compound & functional & remark & harmonic ΔG_ads at 200 °C, 10 Pa [eV] & harmonic ΔG_ads at 300 °C, 10 Pa [eV] & harmonic ΔG_ads at 400 °C, 10 Pa [eV] \\
\hline
cyclo[C(CH3)CH2CH2CHCHCH] adsorbed on Mo(110) & RPBE//rev-vdW-DF2 & the same calculation in rev-vdW-DF2 missed its lab check on binding energies & 0.61 & 0.91 & 1.21 \\
Mo((CH3)3CN)2(N(CH3)2)2 adsorbed on Si-terminated tetragonal MoSi2(112) & r2SCAN+rVV10//rev-vdW-DF2 & the same calculation in rev-vdW-DF2 missed its lab check on binding energies & -1.54 & -1.15 & -0.76 \\
H2O adsorbed on Ru(10-15) & rev-vdW-DF2 & this method missed its lab check on binding energies & 0.22 & 0.43 & 0.64 \\
CH3/Ir(111) & RPBE//rev-vdW-DF2 & the same calculation in rev-vdW-DF2 missed its lab check on binding energies & -0.50 & -0.27 & -0.05 \\
atomic Cl adsorbed on Si-terminated CoSi2(111) & rev-vdW-DF2 & this method missed its lab check on binding energies & -2.22 & -2.01 & -1.81 \\
SiH3Cl adsorbed on Si-terminated C49-TiSi2(021) (axes a < c < b) & r2SCAN+rVV10//rev-vdW-DF2 & the same calculation in rev-vdW-DF2 missed its lab check on binding energies & 0.76 & 1.00 & 1.22 \\
MoCl5 on the Si-terminated (110) surface of Mo3Si & rev-vdW-DF2 & this method missed its lab check on binding energies & -2.24 & -1.95 & -1.66 \\
BF3/Rh(111) & r2SCAN+rVV10//rev-vdW-DF2 & the same calculation in rev-vdW-DF2 missed its lab check on binding energies; the slab's lower magnetic state isn't used & 0.70 & 0.90 & 1.09 \\